Sc4BiSb3Te4 (I4mm) by optB88-vdW (remark: doubtful: it includes the strain energy of another functional's geometry) → ΔE_f -0.82 eV per atom
YCuSe2 (P2/m) by DFT (PBEsol) → ΔE_f -1.24 eV per atom
SrCaO4 (C2) by WC → ΔE_f -2.16 eV per atom
Cu2In2Sn (P-3m1) by r2SCAN meta-GGA → ΔE_f 0.09 eV per atom
MgHg2Be2S5 (Imm2) by r2SCAN+SOC → ΔE_f -0.84 eV per atom
In4N3Sb (Pmm2) by DFT-LDA (remark: doubtful: it includes the strain energy of another functional's geometry) → ΔE_f 0.03 eV per atom
CdP2 (I4122) by SOGGA → ΔE_f -0.08 eV per atom
TaW3 (P4/mmm) by RPA@r2SCAN → ΔE_f -0.08 eV per atom